Within PET-MAD-S 1.6 (machine-learned potential), Ag2AlGaS2Te2 in P1, #1 is found to have a polycrystalline shear modulus in the Voigt-Reuss-Hill approximation of 17.30 GPa, an E_VRH of 46.67 GPa, a maximum zone-centre vibrational frequency of the computational cell of 406.8 1/cm, an AgAlSTe–AgGaSTe mixing energy (Cc endmembers as reference) of 0.419 meV atom⁻¹, a Voigt-Reuss-Hill Poisson ratio ν_VRH of 0.349 and a speed of sound (longitudinal, polycrystalline) of 3.822 km/s. Within r2SCAN+rVV10, BaCaNi in P21/m (+1% uniaxial strain along [100]) is found to have a ΔE vs. the undeformed cell of 0.150 meV atom⁻¹ and a uniaxial stress σ (positive in tension) of 0.137 GPa. Within MACE-MPA-0 (machine-learned potential), TiZrGe2As2 in P4mm, #99 is found to have an elastic constant C44 of 37.87 GPa, a Voigt-Reuss-Hill Poisson ratio ν_VRH of 0.280, a speed of sound (longitudinal, polycrystalline) of 5.441 km/s, a polycrystalline transverse sound velocity of 3.009 km/s and a θD from elastic constants of 384.0 K. Cd6S5Se in Pmm2, #25 was studied in PBEsol (remark: doubtful), where its mean clamped-ion dielectric constant equals 6.703, its mean κ_lat (T = 300 K) equals 8.770 W/mK, its mean phonon thermal conductivity κph at 300 K, excluding phonon-isotope scattering equals 9.006 W/mK and its n_avg (long-wavelength limit, mean over directions) equals 2.589.